Calculated properties

r2SCAN meta-GGA predicts that VZr<sub>2</sub>Si (#129) has a net magnetization of 0.00 μB per atom. r2SCAN+U predicts that CuCrTiO4 (P21/m) has a net magnetization of 0.00 μB per atom. r2SCAN meta-GGA gives VTi<sub>3</sub>Li<sub>2</sub>N<sub>6</sub> (#6) a net magnetization of 0.00 μB per atom. r2SCAN meta-GGA gives ZrAgO<sub>3</sub> (#204) (remark: the magnetic order is undecided) a net magnetization of 0.10 μB per atom. r2SCAN meta-GGA gives SnFe<sub>2</sub>Zr<sub>2</sub> (#127) a net magnetization of 0.73 μB per atom. r2SCAN meta-GGA gives Mn<sub>5</sub>MoC<sub>2</sub> (#65) a net magnetization of 1.12 μB per atom. r2SCAN meta-GGA gives CoMn<sub>2</sub>Ge<sub>2</sub> (#187) a net magnetization of 0.00 μB per atom. r2SCAN meta-GGA gives Pt<sub>6</sub>HfSc (#166) a net magnetization of 0.00 μB per atom. r2SCAN+U+rVV10 gives Ni<sub>2</sub>O<sub>2</sub>·H<sub>2</sub>O (#2) a net magnetization of 0.00 μB per atom. r2SCAN meta-GGA gives CuAgO (#67) a net magnetization of 0.00 μB per atom. r2SCAN+U predicts that Lu2NiO3(O2) (C2/m) has a net magnetization of 0.00 μB per atom. r2SCAN meta-GGA gives In<sub>2</sub>Pt<sub>5</sub>Ba (#33) a net magnetization of 0.00 μB per atom. r2SCAN+U gives Mn<sub>2</sub>SiO<sub>6</sub> (#136) a net magnetization of 0.00 μB per atom. r2SCAN meta-GGA predicts that In<sub>2</sub>O (#129) has a net magnetization of 0.00 μB per atom. r2SCAN meta-GGA predicts that Zr<sub>5</sub>CaC<sub>3</sub> (#11) (remark: the magnetic order is undecided) has a net magnetization of 0.01 μB per atom. r2SCAN+rVV10 predicts that SnZrSiO<sub>6</sub> (#8) has a net magnetization of 0.00 μB per atom. HSE06+D3 predicts that Bi<sub>4</sub>Te<sub>5</sub> (#160) has a net magnetization of 0.00 μB per atom. r2SCAN meta-GGA predicts that TaNb3Be4B4 (P-6m2) has a net magnetization of 0.00 μB per atom. r2SCAN meta-GGA predicts that FeMn<sub>3</sub>Ti<sub>2</sub> (#194) has a net magnetization of 0.00 μB per atom. r2SCAN meta-GGA gives NaNi3Te2O12 (P-3) (remark: the magnetic order is undecided) a net magnetization of 0.17 μB per atom. r2SCAN meta-GGA predicts that PdNi<sub>4</sub>Co<sub>4</sub> (#139) has a net magnetization of 1.17 μB per atom. r2SCAN+rVV10 gives Co2B2O3Se3 (P3) (remark: the magnetic order is undecided) a net magnetization of 0.04 μB per atom. HSE06 hybrid DFT predicts that Tc<sub>5</sub>V<sub>5</sub>O<sub>24</sub> (#5) has a net magnetization of 0.00 μB per atom. r2SCAN+U predicts that Nb<sub>2</sub>TiO<sub>4</sub> (#2) has a net magnetization of 0.07 μB per atom. r2SCAN+rVV10 predicts that Cs2ErInBr6 (Fm-3m) (remark: 4f moments left out) has a net magnetization of 0.00 μB per atom. r2SCAN meta-GGA gives Be<sub>3</sub>N<sub>2</sub> (#62) a net magnetization of 0.00 μB per atom. r2SCAN+rVV10 predicts that ZnHg<sub>2</sub>S<sub>3</sub> (#19) has a net magnetization of 0.00 μB per atom. r2SCAN+rVV10 predicts that XeBr<sub>2</sub> (#26) has a net magnetization of 0.00 μB per atom. r2SCAN+rVV10 predicts that CuI (#11) has a net magnetization of 0.00 μB per atom. r2SCAN meta-GGA predicts that Cu<sub>3</sub>GdO<sub>3</sub> (#167) has a net magnetization of 0.00 μB per atom. r2SCAN+rVV10 gives WPtSe<sub>4</sub> (#132) a net magnetization of 0.00 μB per atom. r2SCAN0 predicts that NdCaLiF<sub>6</sub> (#143) (remark: 4f moments left out) has a net magnetization of 0.00 μB per atom.